Crystal & Symmetry & Case & Method & Remark & Result & lab value \\
\hline
SnGe$_{2}$SiO$_{8}$ & P2, monoclinic & - & SevenNet-l3i5 (machine-learned potential) & - & G$_{Hill}$ 110.4 GPa; modulus of elasticity (Hill average) 281.9 GPa; Hill-averaged Poisson ratio 0.277; longitudinal sound velocity v$_{l}$ (polycrystalline) 7.750 km/s; transverse elastic wave velocity in the polycrystal 4.304 km/s; Θ$_{D}$ (elastic) 668.0 K & - \\
Hg$_{3}$S$_{2}$Te & I-4m2, tetragonal & - & Stillinger-Weber (force field) & - & G$_{Hill}$ 17.87 GPa; modulus of elasticity (Hill average) 48.46 GPa; elastic tensor component C$_{11}$ 75.08 GPa; elastic tensor component C$_{12}$ 40.67 GPa; elastic tensor component C$_{13}$ 49.18 GPa; elastic tensor component C$_{33}$ 77.52 GPa & - \\
In$_{2}$ZnSe$_{4}$ & Aem2, orthorhombic & - & PET-OMAD-S+D3(BJ) (machine-learned potential) & - & G$_{Hill}$ 21.38 GPa; modulus of elasticity (Hill average) 54.52 GPa; frequency of the highest optical mode at Γ in the computed cell 229.2 cm^-1; energy relative to the ordered I-4 structure 8.525 meV per atom; Hill-averaged Poisson ratio 0.275; longitudinal sound velocity v$_{l}$ (polycrystalline) 3.455 km/s & - \\
2H-SiGe & - & starting from the wurtzite structure & DFT (PBE) & - & G$_{Hill}$ 55.04 GPa; modulus of elasticity (Hill average) 132.6 GPa; elastic tensor component C$_{11}$ 157.1 GPa; elastic tensor component C$_{12}$ 40.15 GPa; elastic tensor component C$_{13}$ 25.08 GPa & - \\
As$_{2}$S$_{3}$ & C2/m, monoclinic & - & MACE-MPA-0+D3(BJ) (machine-learned potential) & - & G$_{Hill}$ 12.67 GPa; modulus of elasticity (Hill average) 32.54 GPa; Hill-averaged Poisson ratio 0.284 & As2S3 (amorphous): shear modulus 6 GPa, Poisson's ratio 0.31; As2S3 (amorphous, glass): Young's modulus 16 GPa \\
CoFe$_{7}$ & Pmmm, orthorhombic & - & PET-OMat-S (machine-learned potential) & - & G$_{Hill}$ 79.32 GPa; modulus of elasticity (Hill average) 136.9 GPa & - \\
cristobalite-like BPO$_{4}$ & - & - & r2SCAN meta-GGA & - & G$_{Hill}$ 65.58 GPa; modulus of elasticity (Hill average) 146.6 GPa; elastic tensor component C$_{11}$ 159.1 GPa; elastic tensor component C$_{12}$ -39.55 GPa; elastic tensor component C$_{13}$ 50.36 GPa & - \\
Co$_{3}$Ta & Pm-3m, cubic & at the lattice parameters of TaRu$_{3}$ & MACE-MPA-0 (machine-learned potential) & - & G$_{Hill}$ 50.28 GPa; modulus of elasticity (Hill average) 120.2 GPa; elastic tensor component C$_{11}$ 118.7 GPa; elastic tensor component C$_{12}$ 39.27 GPa; elastic tensor component C$_{44}$ 58.90 GPa; Hill-averaged Poisson ratio 0.195 & - \\
SnBr4 & P-43m & - & r2SCAN+D3(BJ) & - & G$_{Hill}$ 4.07 GPa; modulus of elasticity (Hill average) 9.95 GPa; elastic tensor component C$_{11}$ 10.46 GPa; elastic tensor component C$_{12}$ 3.70 GPa; elastic tensor component C$_{44}$ 4.61 GPa & - \\
SnSiC$_{2}$ & R3m, rhombohedral & - & PET-OMat-S (machine-learned potential) & - & G$_{Hill}$ 118.0 GPa; modulus of elasticity (Hill average) 283.1 GPa; elastic tensor component C$_{11}$ 323.5 GPa; elastic tensor component C$_{12}$ 75.82 GPa; elastic tensor component C$_{13}$ 57.74 GPa; elastic tensor component C$_{33}$ 382.1 GPa & - \\
HgZnSeTe & Pmm2, orthorhombic & - & DFT-LDA & doubtful & G$_{Hill}$ 19.59 GPa; modulus of elasticity (Hill average) 52.64 GPa; Hill-averaged Poisson ratio 0.344; longitudinal sound velocity v$_{l}$ (polycrystalline) 3.402 km/s; transverse elastic wave velocity in the polycrystal 1.659 km/s; Θ$_{D}$ (elastic) 183.7 K & - \\
AgCsF$_{2}$ & R-3m, rhombohedral & - & PET-MAD-S 1.6 (machine-learned potential) & - & G$_{Hill}$ 9.20 GPa; modulus of elasticity (Hill average) 25.84 GPa; elastic tensor component C$_{11}$ 64.48 GPa; elastic tensor component C$_{12}$ 52.40 GPa; elastic tensor component C$_{13}$ 31.75 GPa; elastic tensor component C$_{33}$ 54.34 GPa & - \\
Fe2CoNi & Pmma & - & SevenNet-l3i5 (machine-learned potential) & - & G$_{Hill}$ 68.28 GPa; modulus of elasticity (Hill average) 185.7 GPa; Hill-averaged Poisson ratio 0.360; longitudinal sound velocity v$_{l}$ (polycrystalline) 6.108 km/s; transverse elastic wave velocity in the polycrystal 2.860 km/s; Θ$_{D}$ (elastic) 425.9 K & - \\
CsI & Pm-3m & on the lattice of TlI & PET-MAD-S 1.6 (machine-learned potential) & - & G$_{Hill}$ 16.90 GPa; modulus of elasticity (Hill average) 43.50 GPa; elastic tensor component C$_{11}$ 48.01 GPa; elastic tensor component C$_{12}$ 27.04 GPa; elastic tensor component C$_{44}$ 23.27 GPa; Hill-averaged Poisson ratio 0.287 & unstrained CsI (cubic, Pm-3m): shear modulus 7.1 GPa (293 K, polycrystalline average calculated from single-crystal elastic data), Young's modulus 18 GPa (293 K, polycrystal average from single-crystal data), Poisson's ratio 0.27 (polycrystal, 293 K) \\
Ge$_{3}$C & P-4m2, tetragonal & - & PET-OMAD-S (machine-learned potential) & - & G$_{Hill}$ 57.04 GPa; modulus of elasticity (Hill average) 144.6 GPa; elastic tensor component C$_{11}$ 170.2 GPa; elastic tensor component C$_{12}$ 62.16 GPa; elastic tensor component C$_{13}$ 74.93 GPa; elastic tensor component C$_{33}$ 170.8 GPa & - \\
Ga$_{3}$In$_{3}$P$_{2}$As$_{4}$ & Cm, monoclinic & - & PET-OMat-S (machine-learned potential) & - & G$_{Hill}$ 31.26 GPa; modulus of elasticity (Hill average) 78.92 GPa; Hill-averaged Poisson ratio 0.262; empirical Vickers hardness estimate 4.721 GPa; longitudinal sound velocity v$_{l}$ (polycrystalline) 4.434 km/s; transverse elastic wave velocity in the polycrystal 2.517 km/s & - \\
MgCdF$_{4}$ & Cmmm, orthorhombic & - & DFT (PBEsol) & - & G$_{Hill}$ 28.90 GPa; modulus of elasticity (Hill average) 78.54 GPa & - \\
Zr$_{2}$HfS$_{5}$Se & P3m1, trigonal & - & PET-OMat-S+D3(BJ) (machine-learned potential) & - & G$_{Hill}$ 28.06 GPa; modulus of elasticity (Hill average) 68.59 GPa; elastic tensor component C$_{11}$ 129.2 GPa; elastic tensor component C$_{12}$ 30.14 GPa; elastic tensor component C$_{13}$ 10.67 GPa; elastic tensor component C$_{33}$ 51.54 GPa & - \\
Sn$_{3}$Si & P-4m2, tetragonal & - & SevenNet-0 (machine-learned potential) & - & G$_{Hill}$ 14.58 GPa; modulus of elasticity (Hill average) 39.73 GPa; elastic tensor component C$_{11}$ 65.72 GPa; elastic tensor component C$_{12}$ 36.38 GPa; elastic tensor component C$_{13}$ 40.37 GPa; elastic tensor component C$_{33}$ 68.00 GPa & - \\
Zr4C3N & Pm-3m & - & MACE-MPA-0 (machine-learned potential) & - & G$_{Hill}$ 189.8 GPa; modulus of elasticity (Hill average) 461.0 GPa; elastic tensor component C$_{11}$ 536.5 GPa; elastic tensor component C$_{12}$ 135.6 GPa; elastic tensor component C$_{44}$ 183.0 GPa; Hill-averaged Poisson ratio 0.215 & - \\
TiScO3 & R3c & - & SevenNet-l3i5 (machine-learned potential) & - & G$_{Hill}$ 61.32 GPa; modulus of elasticity (Hill average) 165.6 GPa; elastic tensor component C$_{11}$ 277.5 GPa; elastic tensor component C$_{12}$ 158.2 GPa; elastic tensor component C$_{13}$ 138.1 GPa; elastic tensor component C$_{33}$ 246.3 GPa & - \\
Sr$_{2}$SbNbO$_{6}$ & P4/mmm, tetragonal & - & SevenNet-l3i5 (machine-learned potential) & - & G$_{Hill}$ 56.85 GPa; modulus of elasticity (Hill average) 146.8 GPa; elastic tensor component C$_{11}$ 253.2 GPa; elastic tensor component C$_{12}$ 47.67 GPa; elastic tensor component C$_{13}$ 55.45 GPa; elastic tensor component C$_{33}$ 229.3 GPa & - \\
MgSnGe2O7 & C2 & - & MACE-MPA-0 (machine-learned potential) & - & G$_{Hill}$ 49.19 GPa; modulus of elasticity (Hill average) 131.4 GPa; Hill-averaged Poisson ratio 0.335; longitudinal sound velocity v$_{l}$ (polycrystalline) 6.434 km/s; transverse elastic wave velocity in the polycrystal 3.202 km/s; Θ$_{D}$ (elastic) 459.8 K & - \\
P$_{3}$Se$_{2}$S & P-3m1, trigonal & - & PET-MAD-S 1.6 (machine-learned potential) & - & G$_{Hill}$ 22.46 GPa; modulus of elasticity (Hill average) 61.94 GPa; elastic tensor component C$_{11}$ 121.5 GPa; elastic tensor component C$_{12}$ 66.19 GPa; elastic tensor component C$_{13}$ 73.84 GPa; elastic tensor component C$_{33}$ 97.61 GPa & - \\
Sn$_{2}$Mo & I4/mmm, tetragonal & - & MACE-MPA-0 (machine-learned potential) & - & G$_{Hill}$ 42.20 GPa; modulus of elasticity (Hill average) 111.0 GPa; elastic tensor component C$_{11}$ 131.0 GPa; elastic tensor component C$_{12}$ 98.19 GPa; elastic tensor component C$_{13}$ 75.63 GPa; elastic tensor component C$_{33}$ 143.7 GPa & - \\
NaLiNb2O6 & Cmmm & - & MACE-MPA-0 (machine-learned potential) & - & G$_{Hill}$ 91.32 GPa; modulus of elasticity (Hill average) 223.2 GPa; Hill-averaged Poisson ratio 0.222; longitudinal sound velocity v$_{l}$ (polycrystalline) 7.743 km/s; transverse elastic wave velocity in the polycrystal 4.629 km/s; Θ$_{D}$ (elastic) 663.5 K & - \\
Al$_{6}$P$_{5}$As & P3m1, trigonal & - & GFN1-xTB (tight binding) & - & G$_{Hill}$ 35.52 GPa; modulus of elasticity (Hill average) 91.08 GPa; elastic tensor component C$_{11}$ 124.0 GPa; elastic tensor component C$_{12}$ 45.90 GPa; elastic tensor component C$_{13}$ 38.66 GPa; elastic tensor component C$_{33}$ 132.3 GPa & - \\
TaTiZrN$_{3}$ & P-3m1, trigonal & ordered, space group P-3m1, 33% unlike pairs & PET-MAD-S 1.6 (machine-learned potential) & - & G$_{Hill}$ 119.5 GPa; modulus of elasticity (Hill average) 307.1 GPa; frequency of the highest optical mode at Γ in the computed cell 540.6 cm^-1; energy relative to the ordered P3m1 structure 1.139 meV per atom & - \\
CdZnSn2O6 & R3 & - & SevenNet-l3i5 (machine-learned potential) & - & G$_{Hill}$ 37.03 GPa; modulus of elasticity (Hill average) 101.4 GPa; elastic tensor component C$_{11}$ 244.2 GPa; elastic tensor component C$_{12}$ 126.4 GPa; elastic tensor component C$_{13}$ 77.04 GPa; elastic tensor component C$_{33}$ 163.1 GPa & - \\
GaInS$_{3}$ & Cm, monoclinic & - & PET-MAD-S 1.6 (machine-learned potential) & doubtful: it relaxed to a cell whose proportions differ from the given one's by over 8% & G$_{Hill}$ 22.07 GPa; modulus of elasticity (Hill average) 57.17 GPa; Hill-averaged Poisson ratio 0.295; longitudinal sound velocity v$_{l}$ (polycrystalline) 4.215 km/s; transverse elastic wave velocity in the polycrystal 2.273 km/s; Θ$_{D}$ (elastic) 270.3 K & - \\
LiCs$_{2}$SbCl$_{6}$ & P4/mmm, tetragonal & - & PET-OMat-S (machine-learned potential) & - & G$_{Hill}$ 8.78 GPa; modulus of elasticity (Hill average) 22.14 GPa; elastic tensor component C$_{11}$ 47.35 GPa; elastic tensor component C$_{12}$ 10.01 GPa; elastic tensor component C$_{13}$ 8.61 GPa; elastic tensor component C$_{33}$ 13.80 GPa & - \\
W2MoSe9 & Cmmm & - & PET-MAD-S 1.6 (machine-learned potential) & - & G$_{Hill}$ 23.51 GPa; modulus of elasticity (Hill average) 62.92 GPa; Hill-averaged Poisson ratio 0.338; longitudinal sound velocity v$_{l}$ (polycrystalline) 4.313 km/s; transverse elastic wave velocity in the polycrystal 2.133 km/s; Θ$_{D}$ (elastic) 225.8 K & - \\